First-principles data

At the r2SCAN+rVV10//rev-vdW-DF2 level, Al* on Mo(110) with 14.3 pre-adsorbed Al* per nm² (1.12 nm² cell) (remark: the same calculation in rev-vdW-DF2 missed its lab check on clean surfaces) shows a formation energy referenced to solid Al of -0.06 eV and a shift in adsorption energy vs. the clean surface (positive if weaker) of 0.42 eV.
According to rev-vdW-DF2, adsorbed CH on Al₃Sc(111) (mixed Al/Sc termination, N precoverage 12.1 nm⁻²) (1.16 nm² cell) (remark: this method missed its lab check on clean surfaces; the surface itself rearranges; the layer rearranges into a higher form than its reference, and a lower one may exist; the layer has a lower arrangement that the search missed; may include a further rebuilding of the surface) has an E_f (vs. CH₄(g), H₂(g)) of -0.04 eV and a shift in adsorption energy vs. the clean surface (positive if weaker) of -1.35 eV.